At the PBEsol level, HfTi<sub>3</sub>Se<sub>5</sub>O<sub>3</sub> (Pmm2) (at the lattice parameters of HfTa<sub>3</sub>Se<sub>5</sub>O<sub>3</sub>) shows a density of states within about 0.4 eV of the Fermi level of 0.294 states/eV per atom.
According to LDA, Pt4S3Se3Te2 (Pm) (remark: doubtful) has a density of states within about 0.4 eV of the Fermi level of 0.266 states/eV per atom.
According to r2SCAN, NbTi<sub>2</sub>Mo<sub>3</sub>N<sub>6</sub> (P3m1) (under 2.5 GPa) has a density of states within about 0.4 eV of the Fermi level of 0.494 states/eV per atom.
According to PBE, RuCo<sub>2</sub>NiSi<sub>8</sub> (Cmmm) (under biaxial strain of -2% in the (001) plane) has a density of states within about 0.4 eV of the Fermi level of 0.319 states/eV per atom.
At the r2SCAN level, Cd<sub>2</sub>Mn<sub>2</sub>O<sub>7</sub> (Fd-3m) shows a density of states within about 0.4 eV of the Fermi level of 0.422 states/eV per atom, a spin polarisation near the Fermi level of 96.89 % and a largest spin moment on one atom of 2.587 μB.
At the r2SCAN+D3(BJ) level, AlB<sub>3</sub>As<sub>4</sub> (Imm2) shows a density of states within about 0.4 eV of the Fermi level of 0.139 states/eV per atom.
According to PBE, TaNb<sub>2</sub>N<sub>3</sub> (Pmn2<sub>1</sub>) (under biaxial strain of -0.8% in the (001) plane) has a density of states within about 0.4 eV of the Fermi level of 0.107 states/eV per atom, an energy relative to the unstrained cell of 3.348 meV/atom and a mean in-plane stress, positive in tension of -5.884 GPa.
According to PBEsol, FeCoPt<sub>2</sub> (Cmmm) (+1.5% [001]/[010] shear strain) has a density of states within about 0.4 eV of the Fermi level of 0.989 states/eV per atom, a spin polarisation near the Fermi level of -47.05 %, a largest spin moment on one atom of 2.958 μB, an energy relative to the unstrained cell of 1.278 meV/atom and a shear stress of 2.076 GPa.
At the r2SCAN+rVV10 level, NbW<sub>2</sub>MoS<sub>8</sub> (Pmm2) (biaxially strained by +2% in the (010) plane, cell otherwise fixed) shows a density of states within about 0.4 eV of the Fermi level of 0.209 states/eV per atom.
According to PBEsol, Ti<sub>8</sub>C<sub>5</sub> (R-3m) (under biaxial strain of -1.5% in the (0001) plane) has a density of states within about 0.4 eV of the Fermi level of 0.491 states/eV per atom, an energy relative to the unstrained cell of 7.650 meV/atom and a mean in-plane stress, positive in tension of -6.802 GPa.
According to PBE, Ge<sub>2</sub>BiGa<sub>3</sub>S<sub>8</sub> (C222) has a density of states within about 0.4 eV of the Fermi level of 0.173 states/eV per atom.
According to r2SCAN+D3(BJ), LiZn2O3 (C2/c) (-2.4% uniaxial strain along [010]) (remark: doubtful) has a density of states within about 0.4 eV of the Fermi level of 0.522 states/eV per atom.
At the WC level, Ru<sub>4</sub>Ir<sub>3</sub> (P3m1) shows a density of states within about 0.4 eV of the Fermi level of 0.875 states/eV per atom.
According to LDA, HfTa2Nb2N5 (I4/mmm) (I4mm order with 0% unlike pairs) has a density of states within about 0.4 eV of the Fermi level of 0.354 states/eV per atom.
At the PBEsol level, NbTi2W3N6 (P3m1) shows a density of states within about 0.4 eV of the Fermi level of 0.400 states/eV per atom.
According to PBEsol, MgCdCuO3 (Cmcm) (remark: doubtful) has a density of states within about 0.4 eV of the Fermi level of 0.325 states/eV per atom.
According to PBEsol, RhIrO4 (Pmn21) (+0.75% uniaxial strain along [100]) has a density of states within about 0.4 eV of the Fermi level of 0.510 states/eV per atom, an energy relative to the unstrained cell of 0.827 meV/atom and a uniaxial stress, positive in tension of 3.535 GPa.
According to PBEsol, MgAgN (Pnma) ([100] axis strained uniaxially by +1.6%) has a density of states within about 0.4 eV of the Fermi level of 0.173 states/eV per atom, an energy relative to the unstrained cell of 0.699 meV/atom and a uniaxial stress, positive in tension of 1.058 GPa.
At the r2SCAN+D3(BJ) level, Mo3ReS8 (No. 187) ((0001) plane strained biaxially by -3.6%, remaining dimensions unchanged) shows a density of states within about 0.4 eV of the Fermi level of 0.210 states/eV per atom, an energy relative to the unstrained cell of 33.71 meV/atom and a mean in-plane stress, positive in tension of -9.316 GPa.
At the PBE level, Ta<sub>2</sub>TiC<sub>3</sub> (C2/m) ([100] axis strained uniaxially by -3%) shows a density of states within about 0.4 eV of the Fermi level of 0.299 states/eV per atom, an energy relative to the unstrained cell of 19.07 meV/atom and a uniaxial stress, positive in tension of -19.59 GPa.
According to LDA, ZrPt<sub>2</sub>Si<sub>3</sub> (Pmc2<sub>1</sub>) has a density of states within about 0.4 eV of the Fermi level of 0.424 states/eV per atom.
According to LDA, MoAl<sub>2</sub> (I4<sub>1</sub>/amd) (under 6 GPa) (remark: doubtful: the average over energy may be far from the value at the Fermi level itself, and can even change the other way) has a density of states within about 0.4 eV of the Fermi level of 0.762 states/eV per atom.
According to r2SCAN, SnSi<sub>3</sub> (P3m1) (+4.5% [11-20]/[0001] shear strain) has a density of states within about 0.4 eV of the Fermi level of 0.148 states/eV per atom, an energy relative to the unstrained cell of 5.765 meV/atom and a shear stress of 1.748 GPa.
At the WC level, HfNi<sub>3</sub> (R-3m) shows a density of states within about 0.4 eV of the Fermi level of 0.270 states/eV per atom.